Calculated properties

r²SCAN gives a neutral K vacancy (5-fold site) in KAs (P212121) (32-atom cell, K-rich) an energy of formation of 1.66 eV.
LDA gives a neutral Ru vacancy defect (VRu) in RuCo₂Cu (P4/mmm) (32-atom supercell, elemental reference states) (remark: doubtful: it includes the strain energy of another functional's geometry) an energy of formation of 1.92 eV.
PET-OMat-S (machine-learned potential) gives a neutral Mo vacancy defect (VMo) in Zr₃MoRh₂ (P4/mmm) (24-atom supercell, elemental reference states) an energy of formation of 1.25 eV.
TM gives neutral antisite Pb on the Ta sublattice (PbTa) in K₃Ta₂PbO₉ (P-3m1) (30-atom supercell, elemental reference states) (remark: doubtful: it includes the strain energy of another functional's geometry) an energy of formation of 9.80 eV.
rev-vdW-DF2 predicts that neutral antisite Al on the Sc sublattice (AlSc) in ScPt₆Al (P4/mmm) (32-atom supercell, elemental reference states) (remark: doubtful: it includes the strain energy of another functional's geometry) has an energy of formation of 1.69 eV.
MS0 gives neutral antisite Mg on the Ca sublattice (MgCa) in CaMg₂La (Fm-3m) (32-atom supercell, elemental reference states) (remark: doubtful: it includes the strain energy of another functional's geometry) an energy of formation of 0.21 eV.
PET-OMat-S (machine-learned potential) predicts that a neutral Al vacancy defect (VAl) (next to 6 Al, 4 Ni and 4 Pt) in Pt₂Ni₃CuAl₆ (Amm2) (24-atom supercell, elemental reference states) has an energy of formation of 1.82 eV.
MACE-MPA-0 (machine-learned potential) gives a neutral P vacancy defect (VP) (next to 1 Al and 3 Ga) in ordered Ga₂.₅Al₀.₅N₂P (P3) (36-atom supercell, elemental reference states) an energy of formation of 1.71 eV.